Computed values

Q: What does DFT (PBEsol) give for a neutral oxygen monovacancy (next to 1 Fe and 1 Ta) in trigonal Ba3FeTa2O9 (P-3m1) (30-atom supercell)?
A: The N(E) within ~0.4 eV of EF is 0.241 states/eV per atom, the spin polarisation in the vicinity of the Fermi level is -81.33 %, the net μ_spin per cell is 6.02 μB and the highest spin magnetic moment among all atomic sites is 3.405 μB.

Task: estimate the SCAN result for rhombohedral Ta6VC7 (R-3m).
Answer: N(E) within ~0.4 eV of EF 0.343 states/eV per atom